Computed values

We ran r2SCAN+rVV10 on ammonium trifluoroberyllate (NH4BeF3) (No. 14) and found that its principal component of the electric field gradient at the nitrogen site is 0.92 ×10²¹ V/m², its N quadrupolar asymmetry parameter ηQ is 0.33, its N quadrupolar coupling constant CQ (absolute value) is 0.453 MHz, its highest ν_NQR(N) is 0.377 MHz, its principal component of the electric field gradient at the beryllium site is -0.34 ×10²¹ V/m² and its Be quadrupolar asymmetry parameter ηQ is 0.71.
We ran r²SCAN on CaPd2Zr (No. 123) and found that its principal component of the electric field gradient at the calcium site is -2.76 ×10²¹ V/m², its Ca quadrupolar asymmetry parameter ηQ is 0.00, its Ca quadrupolar coupling constant CQ (absolute value) is 2.72 MHz, its highest ν_NQR(Ca) is 0.583 MHz, its principal component of the electric field gradient at the zirconium site is 4.36 ×10²¹ V/m² and its Zr quadrupolar asymmetry parameter ηQ is 0.00.
When IrMgSc2 (No. 123) is calculated with r²SCAN, the principal component of the electric field gradient at the scandium site is 1.16 ×10²¹ V/m², the Sc quadrupolar asymmetry parameter ηQ is 0.00, the Sc quadrupolar coupling constant CQ (absolute value) is 6.18 MHz, the highest ν_NQR(Sc) is 1.32 MHz, the principal component of the electric field gradient at the magnesium site is 0.78 ×10²¹ V/m² and the Mg quadrupolar asymmetry parameter ηQ is 0.00.
We ran r2SCAN+rVV10 on CdGeSe4Sr (No. 40) and found that its principal component of the electric field gradient at the strontium site is -2.91 ×10²¹ V/m², its Sr quadrupolar asymmetry parameter ηQ is 0.86, its Sr quadrupolar coupling constant CQ (absolute value) is 21.4 MHz, its highest ν_NQR(Sr) is 3.35 MHz, its principal component of the electric field gradient at the cadmium site is -9.55 ×10²¹ V/m² and its Cd quadrupolar asymmetry parameter ηQ is 0.39.
When CsMnS3Y (No. 63) is calculated with r2SCAN+rVV10, the principal component of the electric field gradient at the manganese site is -4.01 ×10²¹ V/m², the Mn quadrupolar asymmetry parameter ηQ is 0.38, the Mn quadrupolar coupling constant CQ (absolute value) is 32.0 MHz and the highest ν_NQR(Mn) is 9.34 MHz.
We ran r2SCAN+rVV10 on Ag2Cl6PdRb2 (No. 12) and found that its principal component of the electric field gradient at the rubidium site is -3.20 ×10²¹ V/m², its Rb quadrupolar asymmetry parameter ηQ is 0.76, its Rb quadrupolar coupling constant CQ (absolute value) is 10.3 MHz, its highest ν_NQR(Rb) is 5.65 MHz, its principal component of the electric field gradient at the silver site is 11.8 ×10²¹ V/m² and its Ag quadrupolar asymmetry parameter ηQ is 1.
We ran r²SCAN on Ge2MnVY (No. 119) and found that its principal component of the electric field gradient at the manganese site is 2.27 ×10²¹ V/m², its Mn quadrupolar asymmetry parameter ηQ is 0.00, its Mn quadrupolar coupling constant CQ (absolute value) is 18.1 MHz, its highest ν_NQR(Mn) is 5.44 MHz, its principal component of the electric field gradient at the germanium site is 8.62 ×10²¹ V/m² and its Ge quadrupolar asymmetry parameter ηQ is 0.64.
We ran r²SCAN on Mg2Ir3Ge (R-3m) and found that its principal component of the electric field gradient at the magnesium site is -1.03 ×10²¹ V/m², its Mg quadrupolar asymmetry parameter ηQ is 0.00, its Mg quadrupolar coupling constant CQ (absolute value) is 4.97 MHz, its highest ν_NQR(Mg) is 1.49 MHz, its principal component of the electric field gradient at the germanium site is -10.8 ×10²¹ V/m² and its Ge quadrupolar asymmetry parameter ηQ is 0.00.
We ran r²SCAN on O2S2Sc3 (No. 12) and found that its principal component of the electric field gradient at the oxygen site is 0.87 ×10²¹ V/m², its O quadrupolar asymmetry parameter ηQ is 0.46, its O quadrupolar coupling constant CQ (absolute value) is 0.538 MHz, its highest ν_NQR(O) is 0.156 MHz, its principal component of the electric field gradient at the sulfur site is 0.97 ×10²¹ V/m² and its S quadrupolar asymmetry parameter ηQ is 0.60.
We ran r²SCAN on CoNi6Zr2 (No. 12) and found that its principal component of the electric field gradient at the zirconium site is 4.18 ×10²¹ V/m², its Zr quadrupolar asymmetry parameter ηQ is 0.06, its Zr quadrupolar coupling constant CQ (absolute value) is 17.8 MHz, its highest ν_NQR(Zr) is 5.34 MHz, its principal component of the electric field gradient at the cobalt site is 0.52 ×10²¹ V/m² and its Co quadrupolar asymmetry parameter ηQ is 0.32.
We ran r2SCAN+rVV10 on F2GeO (No. 52) and found that its principal component of the electric field gradient at the germanium site is -3.82 ×10²¹ V/m², its Ge quadrupolar asymmetry parameter ηQ is 0.96, its Ge quadrupolar coupling constant CQ (absolute value) is 18.1 MHz, its highest ν_NQR(Ge) is 2.78 MHz, its principal component of the electric field gradient at the oxygen site is 11.9 ×10²¹ V/m² and its O quadrupolar asymmetry parameter ηQ is 0.87.
When FeHf2Zr (No. 63) is calculated with r²SCAN, the principal component of the electric field gradient at the hafnium site is -5.69 ×10²¹ V/m², the Hf quadrupolar asymmetry parameter ηQ is 0.38, the Hf quadrupolar coupling constant CQ (absolute value) is 464 MHz, the highest ν_NQR(Hf) is 97.8 MHz, the principal component of the electric field gradient at the zirconium site is 6.84 ×10²¹ V/m² and the Zr quadrupolar asymmetry parameter ηQ is 0.52.